Computed values

According to r²SCAN+rVV10, zinc blende GaN with Lu on 4.17% of the cation sites (stress-free, one quasi-random Ga46Lu2N48 cell) has an ECN of Ga of 4.0, an average bond length of Ga of 1.948 Å, an ECN of Lu of 4.0, an average bond length of Lu of 2.135 Å, an ECN of N of 4.0 and an average bond length of N of 1.952 Å.

At the r²SCAN+rVV10 level, wurtzite-type GaN with zinc substituted on 16.7% and titanium on 16.7% of the cation sites (relaxed lattice parameters and positions (zero stress), one Ga32Zn8Ti8N48 SQS, no configurational averaging) shows an ECN of Ga of 3.9, an average bond length of Ga of 1.944 Å, an ECN of Zn of 3.9, an average bond length of Zn of 2.022 Å, an ECN of Ti of 3.9 and an average bond length of Ti of 1.925 Å.

At the r²SCAN+rVV10 level, layered hexagonal (held flat) GaN with Zn on 8.33% of the cation sites and Ti on 8.33% of the cation sites (stress-free, one quasi-random Ga40Zn4Ti4N48 cell) shows an ECN of Ga of 3.6, an average bond length of Ga of 1.947 Å, an ECN of Zn of 3.4, an average bond length of Zn of 1.993 Å, an ECN of Ti of 4.1 and an average bond length of Ti of 1.963 Å.

According to r²SCAN+rVV10, wz-GaN with a cation-site Dy concentration of 33.3% (relaxed lattice parameters and positions (zero stress), one Ga32Dy16N48 SQS, no configurational averaging) has an ECN of Ga of 3.9, an average bond length of Ga of 1.973 Å, an ECN of Dy of 4.0, an average bond length of Dy of 2.235 Å, an ECN of N of 3.6 and an average bond length of N of 2.020 Å.

At the r²SCAN+rVV10 level, wurtzite-type GaN with strontium substituted on 25% and tin on 25% of the cation sites (relaxed lattice parameters and positions (zero stress), one Ga24Sr12Sn12N48 SQS, no configurational averaging) shows an ECN of Ga of 3.8, an average bond length of Ga of 1.971 Å, an ECN of Sr of 4.1, an average bond length of Sr of 2.449 Å, an ECN of Sn of 3.8 and an average bond length of Sn of 2.074 Å.

At the r²SCAN+rVV10 level, Sc-doped rocksalt GaN with 20.8% of the cation sites substituted (relaxed lattice parameters and positions (zero stress), one Ga38Sc10N48 SQS, no configurational averaging) shows an ECN of Ga of 5.9, an average bond length of Ga of 2.120 Å, an ECN of Sc of 6.0, an average bond length of Sc of 2.191 Å, an ECN of N of 5.9 and an average bond length of N of 2.133 Å.

According to r²SCAN+rVV10, Nd-doped rocksalt GaN with 4.17% of the cation sites substituted (relaxed lattice parameters and positions (zero stress), one Ga46Nd2N48 SQS, no configurational averaging) has an ECN of Ga of 5.8, an average bond length of Ga of 2.114 Å, an ECN of Nd of 6.0, an average bond length of Nd of 2.338 Å, an ECN of N of 5.8 and an average bond length of N of 2.119 Å.

According to r²SCAN+rVV10, wurtzite-type GaN with calcium substituted on 16.7% and titanium on 16.7% of the cation sites (film orientation (0001), 0% biaxial strain, Ga32Ca8Ti8N48 simulation cell, one quasi-random structure) has an ECN of Ga of 3.9, an average bond length of Ga of 1.955 Å, an ECN of Ca of 4.0, an average bond length of Ca of 2.278 Å, an ECN of Ti of 3.9 and an average bond length of Ti of 1.926 Å.